5-layer stack of BN in Ab Ca Ac Ca Ab stacking, sites lettered from the bottom, anions in capitals by r2SCAN+rVV10 (remark: not checked against measurements) => interlayer binding energy (per interface) 21.46 meV/Å², electrostatic potential step (vacuum above minus below) 0.0 mV, out-of-plane 2D polarization (positive upward) 0.000 pC/m
monolayer Bi2Se3 on a polar monolayer of α-In2Se3, 1×1 on 1×1 cells, the polar layer strained to fit, the polar layer's dipole away from Bi2Se3, which lies on its sixfold side by rev-vdW-DF2 (remark: not checked against measurements) => interlayer binding energy 19.51 meV/Å², interlayer spacing between the facing atomic planes 2.690 Å
antiparallel bilayer of ZrS2 on GaSe sliding from AbbA BaC to AbbA CbA stacking, sites lettered from the bottom, anions in capitals, strained to a common lattice by rev-vdW-DF2 (remark: not checked against measurements; sensitive to the choice of valence shells) => interlayer binding energy (in AbbA CbA stacking) 17.69 meV/Å², sliding barrier (out of AbbA CbA stacking) 22.86 meV per unit cell, sliding barrier per area (out of AbbA CbA stacking) 1.908 meV/Å², sliding barrier (out of AbbA BaC stacking) 6.53 meV per unit cell, peak interlayer shear stress (out of AbbA CbA stacking) 387 MPa
a 5-layer stack of WSe2 in AbA BcB CaC AcA CaC stacking, sites lettered from the bottom, anions in capitals by LDA (remark: not checked against measurements; the LDA lacks long-range dispersion) => interlayer binding energy (per interface) 12.94 meV/Å²
bilayer of WSSe (S-W-Se from the bottom) on MoSe2 sliding from AbA BcB to AbA CaC stacking, sites lettered from the bottom, anions in capitals, strained to a common lattice by rev-vdW-DF2 (remark: not checked against measurements; sensitive to the choice of valence shells) => interlayer binding energy (in AbA BcB stacking) 22.76 meV/Å², sliding barrier (out of AbA BcB stacking) 20.04 meV per unit cell, sliding barrier per area (out of AbA BcB stacking) 2.176 meV/Å², sliding barrier (out of AbA CaC stacking) 13.86 meV per unit cell, peak interlayer shear stress (out of AbA BcB stacking) 561 MPa
parallel bilayer of HfS2 sliding from AbC AbC to AbC BcA stacking, sites lettered from the bottom, anions in capitals by optB86b-vdW (remark: not checked against measurements; sensitive to the choice of valence shells) => interlayer binding energy (in AbC AbC stacking) 21.94 meV/Å², sliding barrier (out of AbC AbC stacking) 28.06 meV per unit cell, sliding barrier per area (out of AbC AbC stacking) 2.483 meV/Å², sliding barrier (out of AbC BcA stacking) 3.14 meV per unit cell, peak interlayer shear stress (out of AbC AbC stacking) 472 MPa
vdW heterostructure of one WSe2 layer atop two MoSe2 layers stacked AbA CaC AbA, sites lettered from the bottom, anions in capitals, strained to a common lattice by LDA (remark: not checked against measurements; the LDA lacks long-range dispersion) => interlayer binding energy (per interface) 12.81 meV/Å²
bilayer of H-MoSTe (S-Mo-Te from the bottom) on WSe2 sliding from AbA BaB to AbA CbC stacking, sites lettered from the bottom, anions in capitals, strained to a common lattice by r2SCAN+rVV10 (remark: not checked against measurements) => interlayer binding energy (in AbA BaB stacking) 21.87 meV/Å², sliding barrier (out of AbA BaB stacking) 19.81 meV per unit cell, sliding barrier per area (out of AbA BaB stacking) 2.069 meV/Å², sliding barrier (out of AbA CbC stacking) 8.99 meV per unit cell, peak interlayer shear stress (out of AbA BaB stacking) 472 MPa
a stack of α-In2Se3-type In2S3 (fourfold side up), α-In2Se3-type In2S3 (fourfold side up) and α-In2Se3-type In2S3 (fourfold side down) (bottom to top) in AcBbA BaCcB CaAbC stacking, sites lettered from the bottom, anions in capitals by r2SCAN+rVV10 (remark: not checked against measurements; rough, as the gap is nearly or fully closed) => interlayer binding energy (per interface) 15.79 meV/Å², electrostatic potential step (vacuum above minus below) 1337.3 mV, out-of-plane 2D polarization (positive upward) 11.841 pC/m
3-layer stack of WSi2N4 in AbBcBbA BcCaCcB AbBcBbA stacking, sites lettered from the bottom, anions in capitals by LDA (remark: not checked against measurements; the LDA lacks long-range dispersion) => interlayer binding energy (per interface) 9.75 meV/Å²
4L-WS2 (AbA CaC AcA CbC), sites lettered from the bottom, anions in capitals by LDA (remark: not checked against measurements; the LDA lacks long-range dispersion) => interlayer binding energy (per interface) 12.28 meV/Å²
heterobilayer of InSe stacked on polar α-In2Se3, 1×1 on 1×1 cells, the polar layer strained to fit, the polar layer's dipole towards InSe, which lies on its fourfold side by rev-vdW-DF2 (remark: not checked against measurements) => interlayer binding energy 16.14 meV/Å², interlayer spacing between the facing atomic planes 2.950 Å, electrostatic potential step (vacuum above minus below) 1.160 V
2L-WS2 on 1L-MoS2 (AbA CaC AcA stacking, lettered from the bottom), sites lettered from the bottom, anions in capitals, strained to a common lattice by LDA (remark: not checked against measurements; the LDA lacks long-range dispersion) => interlayer binding energy (per interface) 12.56 meV/Å²
monolayer of GaSe atop a polar Ga2Se3 monolayer isostructural with α-In2Se3, 1×1 on 1×1 cells, the polar layer strained to fit, the polar layer's dipole towards GaSe, which lies on its fourfold side by r2SCAN+rVV10 (remark: not checked against measurements) => interlayer binding energy 15.16 meV/Å², interlayer spacing between the facing atomic planes 3.280 Å, electrostatic potential step (vacuum above minus below) 1.283 V, electron transfer from the polar layer to GaSe 0.52 ×10¹² cm⁻²
bilayer of α-In2Se3 (fourfold side down) sliding from AbBcA BaAcB to AbBcA CbBaC stacking, sites lettered from the bottom, anions in capitals by optB86b-vdW (remark: not checked against measurements; rough, as the gap is nearly or fully closed; a layer's own planes slip at some shifts, so it may keep its form only by symmetry; sensitive to the choice of valence shells) => interlayer binding energy (in AbBcA CbBaC stacking) 19.91 meV/Å², peak interlayer shear stress (out of AbBcA CbBaC stacking) 358 MPa
4-layer stack of H-MoTe2 in AbA BcB AbA BaB stacking, sites lettered from the bottom, anions in capitals by r2SCAN+rVV10 (remark: not checked against measurements) => interlayer binding energy (per interface) 21.96 meV/Å², electrostatic potential step (vacuum above minus below) 0.2 mV, out-of-plane 2D polarization (positive upward) 0.002 pC/m
3-layer stack of GaSe in AbbA BaaB AbbA stacking, sites lettered from the bottom, anions in capitals by r2SCAN+rVV10 (remark: not checked against measurements) => interlayer binding energy (per interface) 14.98 meV/Å², electrostatic potential step (vacuum above minus below) 0.0 mV, out-of-plane 2D polarization (positive upward) 0.000 pC/m
a 5-layer stack of MoS2 in AbA CaC AcA CbC BcB stacking, sites lettered from the bottom, anions in capitals by r2SCAN+rVV10 (remark: not checked against measurements) => interlayer binding energy (per interface) 22.24 meV/Å², electrostatic potential step (vacuum above minus below) -1.0 mV, out-of-plane 2D polarization (positive upward) -0.009 pC/m
parallel SnS2 (top)/HfS2 (bottom) bilayer along the AbC AbC → AbC BcA sliding path, sites lettered from the bottom, anions in capitals, strained to a common lattice by optB86b-vdW (remark: not checked against measurements; sensitive to the choice of valence shells) => interlayer binding energy (in AbC AbC stacking) 20.86 meV/Å², sliding barrier (out of AbC AbC stacking) 22.49 meV per unit cell, sliding barrier per area (out of AbC AbC stacking) 1.961 meV/Å², sliding barrier (out of AbC BcA stacking) 7.07 meV per unit cell, peak interlayer shear stress (out of AbC AbC stacking) 403 MPa
parallel bilayer of PtS2 on H-MoTe2 sliding from AbA BcA to AbA CaB stacking, sites lettered from the bottom, anions in capitals, strained to a common lattice by optB86b-vdW (remark: not checked against measurements; sensitive to the choice of valence shells) => interlayer binding energy (in AbA BcA stacking) 25.67 meV/Å², sliding barrier (out of AbA BcA stacking) 37.42 meV per unit cell, sliding barrier per area (out of AbA BcA stacking) 3.465 meV/Å², sliding barrier (out of AbA CaB stacking) 15.00 meV per unit cell, peak interlayer shear stress (out of AbA BcA stacking) 793 MPa
an antiparallel bilayer of PtSe2 sliding from AbC AcB to AbC BaC stacking, at +4% biaxial strain, sites lettered from the bottom, anions in capitals by optB86b-vdW (remark: not checked against measurements; sensitive to the choice of valence shells) => interlayer binding energy 26.34 meV/Å², sliding barrier 35.23 meV per unit cell, sliding barrier per area 2.733 meV/Å², peak interlayer shear stress 615 MPa
4-layer stack of InSe in AbbA BccB CaaC AccA stacking, sites lettered from the bottom, anions in capitals by LDA (remark: not checked against measurements; the LDA lacks long-range dispersion) => interlayer binding energy (per interface) 10.08 meV/Å²
5-layer stack of GaS in AbbA BccB CaaC AbbA BccB stacking, sites lettered from the bottom, anions in capitals by r2SCAN+rVV10 (remark: not checked against measurements) => interlayer binding energy (per interface) 15.60 meV/Å², electrostatic potential step (vacuum above minus below) -41.3 mV, out-of-plane 2D polarization (positive upward) -0.366 pC/m
parallel bilayer of ZrS2 on H-MoTe2 sliding from AbA BcA to AbA CaB stacking, sites lettered from the bottom, anions in capitals, strained to a common lattice by optB86b-vdW (remark: not checked against measurements; rough, as the gap is nearly or fully closed; sensitive to the choice of valence shells) => interlayer binding energy (in AbA BcA stacking) 25.32 meV/Å², sliding barrier (out of AbA BcA stacking) 36.65 meV per unit cell, sliding barrier per area (out of AbA BcA stacking) 3.300 meV/Å², sliding barrier (out of AbA CaB stacking) 2.30 meV per unit cell, peak interlayer shear stress (out of AbA BcA stacking) 588 MPa
monolayer PtSe2 sliding on monolayer SnS2 from the antiparallel AbC AcB to the antiparallel AbC BaC configuration, sites lettered from the bottom, anions in capitals, strained to a common lattice by rev-vdW-DF2 (remark: not checked against measurements; sensitive to the choice of valence shells) => interlayer binding energy (in AbC AcB stacking) 18.63 meV/Å², sliding barrier (out of AbC AcB stacking) 25.11 meV per unit cell, sliding barrier per area (out of AbC AcB stacking) 2.124 meV/Å², sliding barrier (out of AbC BaC stacking) 12.98 meV per unit cell, peak interlayer shear stress (out of AbC AcB stacking) 433 MPa
an antiparallel bilayer of PtS2 sliding from AbC AcB to AbC BaC stacking, at -2% biaxial strain, sites lettered from the bottom, anions in capitals by optB86b-vdW (remark: not checked against measurements; sensitive to the choice of valence shells) => interlayer binding energy 22.98 meV/Å², sliding barrier 21.73 meV per unit cell, sliding barrier per area 2.081 meV/Å², peak interlayer shear stress 529 MPa
antiparallel bilayer of SnSe2 on GaSe sliding from AbbA BaC to AbbA CbA stacking, sites lettered from the bottom, anions in capitals, strained to a common lattice by rev-vdW-DF2 (remark: not checked against measurements; sensitive to the choice of valence shells) => interlayer binding energy (in AbbA CbA stacking) 16.99 meV/Å², sliding barrier (out of AbbA CbA stacking) 21.67 meV per unit cell, sliding barrier per area (out of AbbA CbA stacking) 1.725 meV/Å², sliding barrier (out of AbbA BaC stacking) 12.52 meV per unit cell, peak interlayer shear stress (out of AbbA CbA stacking) 365 MPa
bilayer of GaSe-type Ga2SSe (Se-Ga-Ga-S from the bottom) on H-MoTe2 sliding from AbA BccB to AbA CaaC stacking, sites lettered from the bottom, anions in capitals, strained to a common lattice by r2SCAN+rVV10 (remark: not checked against measurements) => interlayer binding energy (in AbA BccB stacking) 17.97 meV/Å², sliding barrier (out of AbA BccB stacking) 17.56 meV per unit cell, sliding barrier per area (out of AbA BccB stacking) 1.564 meV/Å², sliding barrier (out of AbA CaaC stacking) 10.30 meV per unit cell
antiparallel bilayer of HfS2 on H-MoTe2 sliding from AbA BaC to AbA CbA stacking, sites lettered from the bottom, anions in capitals, strained to a common lattice by optB86b-vdW (remark: not checked against measurements; rough, as the gap is nearly or fully closed; sensitive to the choice of valence shells) => interlayer binding energy (in AbA CbA stacking) 23.98 meV/Å², sliding barrier (out of AbA CbA stacking) 22.72 meV per unit cell, sliding barrier per area (out of AbA CbA stacking) 2.067 meV/Å², sliding barrier (out of AbA BaC stacking) 8.95 meV per unit cell, peak interlayer shear stress (out of AbA CbA stacking) 456 MPa
a stack of α-In2Se3-type Ga2Se3 (fourfold side up), α-In2Se3-type Ga2Se3 (fourfold side down) and α-In2Se3-type Ga2Se3 (fourfold side down) (bottom to top) in AcBbA BaAcB AbBcA stacking, sites lettered from the bottom, anions in capitals by LDA (remark: not checked against measurements; rough, as the gap is nearly or fully closed; the LDA lacks long-range dispersion) => interlayer binding energy (per interface) 9.51 meV/Å²
monolayer of ZrS2 atop a polar Ga2Se3 monolayer isostructural with α-In2Se3, 1×1 on 1×1 cells, the polar layer strained to fit, the polar layer's dipole towards ZrS2, which lies on its fourfold side by rev-vdW-DF2 (remark: not checked against measurements; rough, as the gap is nearly or fully closed) => interlayer binding energy 20.28 meV/Å², interlayer spacing between the facing atomic planes 2.990 Å
4-layer MoSe2 with AbA BcB CaC BcB stacking, sites lettered from the bottom, anions in capitals by LDA (remark: not checked against measurements; the LDA lacks long-range dispersion) => interlayer binding energy (per interface) 12.91 meV/Å²